Simulation summary

Formula	Space group	Theory	Remark	Energy of mixing from Ti2Fe3Ga and Ti2Co3Ga in the P63/mmc structure [meV/atom]
Ti-Fe-Co-Ga compound Ti4Fe5CoGa2	Amm2, orthorhombic	DFT (PBEsol)	doubtful: it includes the strain energy of another functional's geometry	4.787
Ti-Fe-Co-Ga compound Ti4FeCo5Ga2	Amm2, orthorhombic	DFT-LDA	doubtful: it includes the strain energy of another functional's geometry	12.63